DFT results

Formula & Case & Theory & Largest C-Cr-O angle [degrees] \\
\hline
gaseous Cr(CO)4(OH2)⁻ & doublet, anion of: aquatetracarbonylchromium & ωB97X-D3(BJ) & 176 \\